cubic Ca2Ru (space group Fm-3m) by LDA => electronic DOS in a window of about ±0.2 eV centered on the Fermi energy 0.863 states/eV per atom, Fermi-surface average of v_F 1.379 10⁵ m/s, Voigt–Reuss–Hill shear modulus 19.08 GPa, aggregate Young's modulus Y (VRH) 50.39 GPa, C11 97.80 GPa, C12 21.34 GPa
tetragonal IrRhPt10 (space group I4/mmm), at p = 4.5 GPa by PBEsol => cell volume per atom 14.6 Å3/atom
orthorhombic MoCu (space group Pmmn) by HSE06 => theoretical VBM–CBM gap 0.00 eV
monoclinic ZnTeO4 (space group P2/c) by DD-PBE0+SOC => theoretical minimum direct band gap 3.834 eV
trigonal AgSnSb (space group P3m1) by WC => electronic DOS in a window of about ±0.2 eV centered on the Fermi energy 0.470 states/eV per atom, Fermi-surface average of v_F 9.983 10⁵ m/s
RuCu (space group P4/nmm) by r2SCAN+SOC (remark: doubtful: it includes the strain energy of another functional's geometry) => E_form 0.16 eV atom⁻¹
MnFeSi8 (space group Cmmm) by LDA (remark: doubtful) => net spin moment 0.00 Bohr magnetons per atom
Zr3Sn (space group P63/mmc) by HSE06 (remark: without LO-TO splitting) => top zone-centre optical mode 210 cm-1
Be2Pb3S3Se2 (space group R-3m) by r2SCAN+SOC => theoretical VBM–CBM gap 0.00 eV
KAlF2Cl2 (space group P4/mmm) by PBEsol => frequency of the lowest Γ-point optical mode (negative values denote imaginary frequencies) 104.7 cm-1
NaLi2GaI4 (space group I4/mmm) by LDA => electron band mass 0.23 m0
monoclinic HfZrS4 (space group C2/m), -1.5% [010] uniaxial strain by r2SCAN+D3(BJ) => longest S–X distance (X = first-shell neighbor) 2.567 Å, average strain perpendicular to the loading direction 0.307 %
K2Li4AsSb (space group Pmm2) by HISS => cell volume per atom 25.5 Å3/atom
rhombohedral Ga4AlN5 (space group R3m) by r2SCAN => cell volume per atom 11.2 Å3/atom
tetragonal TiVSi (space group P4/nmm), +2% [100] uniaxial strain by LDA => theoretical VBM–CBM gap 0.00 eV
rhombohedral MgAcGeBr (space group R-3m), at p = 1.5 GPa by rVV10 => frequency of the lowest Γ-point optical mode (negative values denote imaginary frequencies) 38.14 cm-1